First-principles data

Crystal; Symmetry; Functional; Remark; Calculated minimum vertical band gap [eV]
TiOsTe; F-43m; B3LYP; -; 1.708
beta-oxalic acid (C₂H₂O₄); -; PBEsol+D3(BJ); -; 3.438
Sb2S2Te; R-3m; LDA; -; 0.681
AgNCO; Cmcm; HSE06+D3; doubtful: it relaxed to a cell whose proportions differ from the given one's by over 8%; 3.762